DFT results

Compound	Space group	Case	Method	Result
triclinic KMoOCl2F3	P-1	(001) facet	r2SCAN+rVV10	ionization energy 8.41 eV
ZrIrSb	F-43m	carriers: holes	a model fitted to full electron-phonon transport (PBEsol, on bands fitted to HSE06's, with spin-orbit coupling)	best power factor with holes, as a mean over directions, by a model fitted to full matrix elements 21 μW/(cm K²)
tetragonal CoVO4	P4_3	-	Meep, on r2SCAN+U with the gap of HSE06	wire-grid extinction ratio at 365 nm 20.5 dB; wire-grid transmittance at 365 nm 69 %
Fe8Co7Cu	Pm-3m	-	r2SCAN meta-GGA	density 8.35 g/cm³; energy above competing phases 43 meV/atom; cohesive energy 4.80 eV/atom; states at Fermi level 0.32 per eV per atom